crystal; method; remark; result
InGaAs₂(100) (P4̄m2) [zincblende (110)]/KMgF₃(100) (Pm3̄m); r2SCAN+rVV10; -; "work of separation 0.361 J/m²; shortest distance across 2.43 Å; interface dipole 0.566 eV"
Ir(111) (Fm3̄m) deposited on BaO₂H₂(101̄) (P2₁/c); r2SCAN+rVV10 with HSE06 band edges; this method failed a lab check: a barrier's change between two metals on one substrate; "electron barrier 3.30 eV; hole barrier 3.18 eV"
Ru(0001)/LaScO₃(001); r2SCAN+rVV10 with HSE06 band edges; -; electron barrier 2.28 eV
Ti₈C₅(011̄2) (R3̄m)/Al(100) (Fm3̄m); r2SCAN+rVV10; -; "work of separation 2.92 J/m²; shortest distance across 2.04 Å; contact potential -0.522 eV"